DFT results

HSE06 run on vacant O site with 2 N occupying 2 adjacent O sites, near the amorphous HfO₂/amorphous InGa₃Zn₂O₈ interface, 0.2 Å into the amorphous HfO2 from interface 1 (remark: one site in one model; shallow levels aren't counted; includes a wider rearrangement of the stack; the defect moves or rebonds away from this site; a nearby site is lower; a lower state of another sort isn't counted; a more oxidized form may be more stable) finished: stable charge state at the VBM of amorphous InGa₃Zn₂O₈ = 6 e
HSE06 run on interstitial silver near the interface between amorphous Al₂O₃ and the underlying amorphous InGa₃Zn₂O₈, 1.5 Å into the amorphous InGa3Zn2O8 from interface 2, bonded to 4 O at charge +3, bonded to 3 O + 1 Zn at charge +1 (remark: one site in one model; shallow levels aren't counted; includes a wider rearrangement of the stack; the defect moves or rebonds away from this site) finished: stable charge state at the VBM of amorphous InGa₃Zn₂O₈ = 3 e, most stable charge state when E_F lies at the CBM of a-InGa₃Zn₂O₈ = 1 e